CsKSe in P4/nmm, No. 129; PBE0; computed bandgap energy 3.6 eV
(110) TiIrZn2 surface in F-43m, No. 216, 12.9 Å film; HISS+SOC; computed bandgap energy 0.0 eV
ScMnPt2 in I4/mmm, No. 139; hybrid DFT (HSE06); computed bandgap energy 0.0 eV
ordered Mg0.5Cd0.5Te in Pmn21, No. 31; HISS; computed bandgap energy 2.7 eV